Simulation summary

formula & space group & system & functional & remark & result & measured \\
\hline
orthorhombic SrGeSn$_2$O$_6$ & Imm2, no. 44 & - & HSE06+BSE & - & binding energy of the lowest direct exciton 0.590 eV; energy of the lowest bright exciton 2.842 eV; refractive index at 589 nm with excitons 2.263 & - \\
alpha-cristobalite germanium(IV) oxide & - & +2% biaxial strain in the (110) plane & HSE06+BSE & - & binding energy of the lowest direct exciton 0.911 eV; refractive index at 589 nm with excitons 1.762 & unstrained GeO2 (amorphous): refractive index 1.61 (at 587.1 nm) \\
rhombohedral CuCsCl$_2$ & R-3m, no. 166 & - & HSE06+BSE & - & binding energy of the lowest direct exciton 2.921 eV; energy of the lowest bright exciton 3.583 eV & - \\
rhombohedral WSc$_6$O$_{12}$ & R-3, no. 148 & - & HSE06+BSE & - & binding energy of the lowest direct exciton 1.055 eV; energy of the lowest bright exciton 4.200 eV; refractive index at 589 nm with excitons 2.313 & - \\
trigonal SnLiRbCl$_6$ & P312, no. 149 & at 4 GPa & HSE06+BSE & - & binding energy of the lowest direct exciton 1.472 eV; energy of the lowest bright exciton 3.378 eV; refractive index at 589 nm with excitons 1.929 & - \\
hexagonal HfK$_2$H$_6$ & P-62m, no. 189 & - & HSE06+BSE & - & binding energy of the lowest direct exciton 1.065 eV; energy of the lowest bright exciton 4.192 eV; refractive index at 589 nm with excitons 2.164 & - \\
PH2F3 & Cmcm & at 2 GPa & HSE06+BSE & - & binding energy of the lowest direct exciton 2.842 eV; energy of the lowest bright exciton 5.694 eV; refractive index at 589 nm with excitons 1.533 & - \\
monoclinic SiSSe & C2/m, no. 12 & - & HSE06+BSE & - & binding energy of the lowest direct exciton 0.848 eV; refractive index at 589 nm with excitons 2.360 & - \\
LiBSnO4 & I-4 & - & G0W0+BSE & - & binding energy of the lowest direct exciton 0.719 eV; energy of the lowest bright exciton 5.601 eV; refractive index at 589 nm with excitons 1.781 & - \\
rhombohedral InLaF$_6$ & R-3, no. 148 & - & HSE06+BSE & doubtful & binding energy of the lowest direct exciton 2.531 eV; energy of the lowest bright exciton 6.112 eV; refractive index at 589 nm with excitons 1.458 & - \\
Sr3V2O8 & R-3m & -2.4% biaxial strain in the (0001) plane & HSE06+BSE & - & binding energy of the lowest direct exciton 1.827 eV; energy of the lowest bright exciton 3.692 eV; refractive index at 589 nm with excitons 2.042 & - \\
orthorhombic copper(I) dicyanamide (CuC$_2$N$_3$) & Cmcm, no. 63 & -2% biaxial strain in the (001) plane & HSE06+BSE & - & binding energy of the lowest direct exciton 0.707 eV; energy of the lowest bright exciton 3.248 eV; refractive index at 589 nm with excitons 2.296 & - \\
BaSrZr2O6 & Imm2 & on the lattice of BaSrPb2O6 & HSE06+BSE & - & binding energy of the lowest direct exciton 0.496 eV; refractive index at 589 nm with excitons 2.222 & - \\
tetragonal SnHfO$_4$ & I-4m2, no. 119 & - & HSE06+BSE & - & binding energy of the lowest direct exciton 0.435 eV; energy of the lowest bright exciton 4.750 eV; refractive index at 589 nm with excitons 2.041 & - \\
rhombohedral CaGeF$_6$ & R-3, no. 148 & - & HSE06+BSE & - & binding energy of the lowest direct exciton 3.083 eV; energy of the lowest bright exciton 6.506 eV; refractive index at 589 nm with excitons 1.484 & - \\
tetragonal Na$_2$BrF & P4/mmm, no. 123 & - & HSE06+BSE & - & binding energy of the lowest direct exciton 1.163 eV; energy of the lowest bright exciton 4.924 eV; refractive index at 589 nm with excitons 1.693 & - \\